formula; symmetry; theory; result
Ag3ReI2Cl6; C2/m, monoclinic; r2SCAN+rVV10; formation enthalpy -0.7 eV atom⁻¹
CsK2OCl; P4/mmm; r2SCAN+rVV10 shifted to the HSE06 gap; "static index of refraction (electronic only) 1.64; high-frequency dielectric constant 2.68; refractive index at a wavelength of 589 nm 1.69; optical birefringence (λ → ∞) 0.061; birefringence Δn at 589 nm 0.012; photon energy hν at the 1 per micron onset of direct absorption 2.17 eV"
Mg3Ir2In3; P-62m; r2SCAN; "minimum magnesium–iridium bond distance d_min 2.75 Å; minimum iridium–indium bond distance d_min 2.83 Å"
ordered InI0.25Br0.25Cl0.5; P2/m, monoclinic; r2SCAN+rVV10; "magnitude of e²qQ/h at the Br site 60.3 MHz; highest zero-field quadrupole resonance frequency of the Br nuclei 32.5 MHz"
Hf-Au compound HfAu; P4/nmm, tetragonal; r2SCAN; minimum hafnium–gold bond distance d_min 2.85 Å
C15 CaAl2; Fd-3m; r2SCAN; "position of the reflectivity dip 540 nm; R_min at the reflectivity dip 48 %"
RhIn3; Pnma; r2SCAN; "ω_p 3.89 eV; rms electron group velocity at E_F 5.42 ×10⁵ m/s; product of electrical resistivity ρ and carrier mean free path λ 19.3 ×10⁻¹⁶ Ω m²; lowest plasma frequency ω_p 3.80 eV; ħω_p (max) 4.01 eV; ρλ product along the best axis 17.2 ×10⁻¹⁶ Ω m²"
BeCrSnF6; P1; r2SCAN+U+rVV10 shifted to the HSE06 gap; "static index of refraction (electronic only) 1.59; high-frequency dielectric constant 2.52; refractive index at a wavelength of 589 nm 1.61; optical birefringence (λ → ∞) 0.033; birefringence Δn at 589 nm 0.043; Abbe number 38"
Ta-Zn compound Ta5Zn; Cmmm, orthorhombic; r2SCAN; "minimum tantalum–zinc bond distance d_min 2.79 Å; closest Ta–Ta contact distance 2.81 Å"
CoMn2(PO4)3; P-1; r2SCAN+U; "elastic shear modulus 58.5 GPa; E-modulus 155 GPa; lateral contraction ratio ν 0.32; theoretical density 3.57 g/cm3; modulus of hydrostatic compression 143 GPa; A^U 0.37"
CaMnIrP2 (calcium manganese iridium phosphide); I-4m2, tetragonal; r2SCAN; cell volume per atom 16 Å^3/atom
Mg-Ni-Sn compound MgNi2Sn; P63/mmc, hexagonal; r2SCAN; "ω_p 5.81 eV; rms electron group velocity at E_F 5.86 ×10⁵ m/s; product of electrical resistivity ρ and carrier mean free path λ 8.83 ×10⁻¹⁶ Ω m²; lowest plasma frequency ω_p 4.41 eV; ħω_p (max) 6.40 eV; ρλ product along the best axis 7.61 ×10⁻¹⁶ Ω m²"